DFT results

Calculations on the recoil ejection of HfCl from the surface of hydroxylated monoclinic HfO2(001), with 7.6 bridging OH per nm², then modified (OH replaced by Cl: 1.9 per nm²) (20.37 eV recoil of HfCl as a whole along the outward surface normal, 5 Hf-O bonds to the surface, Hf 2.25 Å below the highest atom, 1.06 nm² cell, 0 K, single trajectory, departing fragment = kicked atoms plus any ligands still attached, minus any atoms that broke away) with r²SCAN molecular dynamics (remark: may be off, as the trajectory didn't conserve energy well) yield a spin moment integrated in the departing fragment's atomic spheres at 119.05 fs of 0.00 Bohr magnetons, a spin moment integrated in the departing fragment's atomic spheres at 146.44 fs of 0.00 Bohr magnetons, a spin moment integrated in the departing fragment's atomic spheres at 177.94 fs of 0.00 Bohr magnetons, a spin moment integrated in the departing fragment's atomic spheres at 209.44 fs of 0.00 Bohr magnetons, a spin moment integrated in the departing fragment's atomic spheres at 237.94 fs of 0.00 Bohr magnetons and a spin moment integrated in the departing fragment's atomic spheres at 267.94 fs of 0.00 Bohr magnetons.